Simulation summary

- the reaction CHCHCHCHC* → CCHCHCHC* + H* on Al-terminated θ-CuAl2(001): rev-vdW-DF2 (remark: not checked against measurements) ΔE_r (each adsorbed species calculated separately) 0.18 eV
- aqueous conversion of [WO2(OH)2(H2O)2] and C2H2O4 into [WO(C2O4)(OH)2(H2O)] with elimination of 2 H2O, ligand, in any protonation state: oxalate: r²SCAN-D4/SMD//B3LYP-D4 with no outer waters (remark: not checked against measurements, and ωB97M-V/SMD's mean absolute error on binding constants is 8.1 log units) log_10 K (25 °C) 5.1
- a free-standing (100) film of 2 cation layers cut from polar orthorhombic (Pca21) Hf0.5Zr0.5O2, polar axis c, Hf and Zr in alternate planes, with 2 × (O replaced by 2 F) on each face per 26 Å² cell: one-shot HSE06 on r²SCAN+rVV10 orbitals and geometries (remark: not checked against measurements) surface energy per unit area (mean of both faces, relative to the crystal and free HF and H2O at 0 K) -1.09 J m⁻², formation energy relative to bulk monoclinic P21/c and gas-phase HF and H2O at 0 K -800.2 meV per cation, energy of the parent bulk crystal relative to the bulk monoclinic (P21/c) phase 66.1 meV per cation
- gas-phase reaction Sn(thd)2 → Sn(thd) + thd, thd: 2,2,6,6-tetramethyl-3,5-heptanedionato: a collision-limit estimate on ωB97M-V//PBE0-D3(BJ) (remark: not checked against measurements) log10 k_∞ (s⁻¹), upper bound, 200 °C -19.4, log10 k_∞ (s⁻¹), upper bound, 300 °C -12.2, log10 k_∞ (s⁻¹), upper bound, 400 °C -7.1
- Si-precovered (13.0 adatoms/nm²) mixed Ni/Si termination of NiSi(111) with one H adatom added, in-plane cell area 1.54 nm²: r²SCAN+rVV10//rev-vdW-DF2 (remark: the same calculation in rev-vdW-DF2 missed its lab check on clean surfaces; the search may have missed a lower arrangement of the layer; the clean surface's cell may differ in width) shift in adsorption energy vs. the clean surface (positive if weaker) 0.05 eV
- Tl at the fcc Au Σ5 (310)[001] symmetric tilt GB, one solute per 0.54 nm² of GB, occupying the Au site that is most compressed: r2SCAN (remark: this method missed its lab check) impurity segregation energy with respect to the substitutional position in bulk Au (negative = attractive) -0.07 eV
- CoSi2 (Fm-3m), Ru on Si's site: r2SCAN Ω_rel (supercell size: 192 sites) 3.3 Å^3, nearest defect atom–Co distance 2.30 Å, Bader charge of the Ru defect atom -0.09 e
- LiTaO3 (R3c), LiNbO3-type structure, in tension along [2-1-10], other stresses relaxed: r2SCAN bond distance r_Li–O (bond with the largest elongation, ε_tensile = 0%) 2.034 Å, bond distance r_Li–O (bond with the largest elongation, ε_tensile = 1%) 2.059 Å, bond distance r_Li–O (bond with the largest elongation, ε_tensile = 2.5%) 2.102 Å, bond distance r_Li–O (bond with the largest elongation, ε_tensile = 5%) 2.184 Å, bond distance r_Li–O (bond with the largest elongation, ε_tensile = 7.5%) 2.359 Å, bond distance r_Li–O (bond with the largest elongation, ε_tensile = 8.1%) 2.449 Å
- gas-phase reaction H2O + Si(NH2)4 → NH3 + Si(OH)(NH2)3, second reactant: a molecular model of an amino group; surface modeled: silicon nitride: transition-state theory with Eckart tunneling on CCSD(T)//ωB97X-D3(BJ) (remark: not checked against measurements) log10 k at 100 °C (high-pressure limit, k in cm³ molecule⁻¹ s⁻¹) -24.7, log10 k at 200 °C (high-pressure limit, k in cm³ molecule⁻¹ s⁻¹) -22.3, log10 k at 300 °C (high-pressure limit, k in cm³ molecule⁻¹ s⁻¹) -20.7, log10 k at 400 °C (high-pressure limit, k in cm³ molecule⁻¹ s⁻¹) -19.6
- polar orthorhombic Hf0.5Zr0.5O2 (space group 29) with cation-site Y at 6.25% and compensating O vacancies on 1.56% of the O sublattice, Hf15Zr15Y2O63 SQS supercell, one configuration, matched to the polar phase's (001) plane at +1% biaxial strain, own lowest-energy orientation: PBEsol (remark: not checked against measurements) short lattice constant of the pseudocubic cell 5.025 Å, second-longest pseudocubic lattice parameter 5.100 Å, pseudocubic long-axis length 5.306 Å
- an N dangling bond (backed by two Si) near the interface of Si2N2O on Si(001), 0.9 Å into the amorphous Si2N2O from interface 1, total charge +1, reaction: among the atoms of N-H + H on an anion, a step that breaks Si-H, Si-Si, Si-H and N-H and forms Si-Si, Si-N and H-H: HISS (remark: one path at one site in one model; an end point may not be fully relaxed; the path dips below its start; not checked against measurements) total-energy change from initial to final state 0.10 eV
- the reaction Ti(CH3)Cl3* + H* → TiCl3* + CH4* on N/Ti-terminated TiN(100): rev-vdW-DF2 (remark: this method missed its lab check) barrier height from the separately adsorbed reactants 0.45 eV
- gas-phase reaction InCl3(NH3) → InCl3 + NH3: PBE0-D3(BJ) r(In-N), leaving ligand, reactant geometry 2.284 Å, total Wiberg-Mayer bond index to the leaving ligand 0.38, inverse compliance constant of the breaking bond 100 N/m, net Bader charge on the leaving group in the reactant 0.15 e, bond snapping energy (electronic, unrelaxed fragments) 141 kJ mol⁻¹
- amorphous Al2O3 surface bearing 7.2 OH groups per nm², reaction O-H* + Ru(EtCp)(dmpd) → O-Ru(EtCp)* + Hdmpd (Ru(EtCp)(dmpd) = (2,4-dimethylpentadienyl)(ethylcyclopentadienyl)ruthenium), A = 1.11 nm² per cell: HSE06-D3(BJ)//r²SCAN+rVV10 (remark: r2SCAN+rVV10 missed its lab check on barriers; crowded by its periodic images; one patch of a glass that a learned potential made; the slab has a lower form) activation barrier from the adsorbed state 1.44 eV, E_TS − E(separated reactants) 0.07 eV
- a-InGaZnO4 cooled at a rate of 3 × 10¹² K/s, H atom (neighbours Zn at 1.83 Å (which has 4 O); nearest O at 2.16 and 2.39 Å) with the most spin in its sphere at interstitial H (charge 0; as H on metal; nearest metals Zn at 1.8 Å, Ga at 2.2 Å, Zn at 2.4 Å, Zn at 2.6 Å and Ga at 2.7 Å): r2SCAN (remark: a learned potential made the glass; this form is never the stable one in HSE06) one-third of the trace of the ¹H hyperfine tensor 991 MHz, ¹H hyperfine coupling tensor principal component (smallest in magnitude) 987 MHz, intermediate-magnitude principal value of the ¹H hyperfine tensor 991 MHz, largest-magnitude eigenvalue of the ¹H hyperfine matrix 995 MHz
- AlZr (No. 63), Al-site vacancy: RPBE + transition-state theory with r²SCAN vibrations (remark: the same calculation in r2SCAN missed its lab check on diffusion in compounds) log10(D_defect,a / cm² s⁻¹) at 300 °C -17.9
- the gas-phase reaction [InHMe2]2 → 2 InHMe2: a collision-limit estimate on PBE0-D3(BJ) (remark: not checked against measurements) log10 k_∞ (s⁻¹), upper bound, 200 °C 8.3, log10 k_∞ (s⁻¹), upper bound, 300 °C 10.3, log10 k_∞ (s⁻¹), upper bound, 400 °C 11.7
- non-crystalline In–Ga–Zn oxide with [In]:[Ga]:[Zn] = 1:3:6, O atom (neighbours Ga at 1.88 Å (which has 4 O), Zn at 1.93 Å (4 O), Zn at 1.96 Å (4 O)), defect-free, melt-quenched sample 3, broadened by 1 eV, energy scale aligned to the experimental peak of ZnO: LAK with a full core hole on r²SCAN geometries (remark: not checked against measurements; a learned potential made the glass) σ_peak of the O K-edge absorption (single peak) 1.11 Mb
- non-crystalline In–Ga–Zn oxide with [In]:[Ga]:[Zn] = 3:2:1, O atom (bonded to 1 In, 1 Ga and 1 Zn; 2.63 Å from the defect) at an O vacancy holding two H (charge 0; as two H on metals; the missing O was bonded to 2 In, 1 Ga and 1 Zn; nearest metals Zn at 1.9 Å, Ga at 2.1 Å, In at 2.5 Å, In at 3.1 Å and In at 3.6 Å): HSE06 on r²SCAN geometries (remark: such values missed their lab check; a learned potential made the glass) ¹⁷O quadrupolar coupling constant C_Q 5.74 MHz
- gaseous V(O)H2⁺, triplet, rearranged, cation of: dihydridooxovanadium: PBE0-D3(BJ)//ωB97X-D3(BJ) (remark: the singlet is spin-contaminated, so the true gap is probably about twice this) singlet–triplet splitting ΔE_ST (singlet minus triplet, no ZPE) 0.33 eV
- Ru(10-11) with adsorbed CHC(O)CHCO: rev-vdW-DF2 d(C_ads–Ru_surf), shortest 2.02 Å, d(O_ads–Ru_surf), shortest 2.11 Å, max. C-H bond length (adsorbate) 1.11 Å, maximum C-C bond length within the adsorbate 1.49 Å, max. C-O bond length (adsorbate) 1.35 Å
- NiI + O⁺ + 2e⁻ channel in the electron ionization of gas-phase NiOI: PBE0-D3(BJ)//ωB97X-D3(BJ) (remark: not checked against measurements; the double hybrid and the other functionals disagree) thermochemical threshold at 0 K 17.04 eV
- β-Si3N4(0001) surface with 6.0 NH2/nm² and 6.0 NH/nm², reaction N-H* + HfCl4 → N-HfCl3* + HCl (first ligand exchange), A = 1.50 nm² per surface cell: RPBE//r²SCAN+rVV10 (remark: r2SCAN+rVV10 missed its lab check on barriers; a lower path may exist) saddle-point energy relative to the separated reactants 1.11 eV, reverse activation barrier with an intermediate as starting state 0.64 eV
- gaseous MoO2ClI⁺, doublet, cation of: chloroiododioxomolybdenum: ωB97X-D3(BJ) largest I–Mo–O bond angle 105 °, O–Mo–O angle 107 °